Calculated properties

tetragonal copper aluminum thallium selenide Cu2AlTlSe4 (space group #82); DFT (r2SCAN); formation energy -0.52 eV per atom
Pb4SnTe5 (space group C2/m); vdW-DF3-opt2 (remark: doubtful: it includes the strain energy of another functional's geometry); formation energy -0.38 eV per atom
trigonal intermetallic GaAl5 (space group #164); DFT (PBEsol); formation energy 0.00 eV per atom
cubic intermetallic Mg2NiIr (space group #225); SCAN+rVV10; formation energy -0.31 eV per atom
CdSiN2 (space group I-4m2); PET-OMat-S (machine-learned potential); formation energy 0.45 eV per atom
orthorhombic intermetallic RhPt (space group #59); PET-OMAD-S (machine-learned potential); formation energy -0.03 eV per atom
monoclinic calcium tin telluride CaSn5Te6 (space group #12); hybrid DFT (HSE06) (remark: doubtful: it includes the strain energy of another functional's geometry); formation energy -0.51 eV per atom
rhombohedral intermetallic Ir2PtAl4 (space group #166); hybrid DFT (HSE06); formation energy -1.08 eV per atom
orthorhombic tantalum aluminum carbide Ta3AlC (space group #63); hybrid DFT (HSE06); formation energy -0.58 eV per atom
orthorhombic Zn3PbS2Se2 (space group #35); PBEsol+D3; formation energy -0.58 eV per atom
monoclinic lithium mercury bromide LiHgBr3 (space group #12); DFT (LDA); formation energy -1.11 eV per atom
Cu2HgPbS4 (space group I-42m); r²SCAN+rVV10; formation energy -0.34 eV per atom
cubic intermetallic TiRe2Mo (space group #225); optB88-vdW; formation energy -0.31 eV per atom
cubic ruthenium copper phosphide RuCuP (space group #216); DFT (r2SCAN); formation energy -0.29 eV per atom
hexagonal vanadium tin carbide V3SnC2 (space group #194); hybrid DFT (HSE06); formation energy -0.46 eV per atom
Hf3NbN4 (space group I4/mmm); r²SCAN+SOC (remark: doubtful: it includes the strain energy of another functional's geometry); formation energy -1.69 eV per atom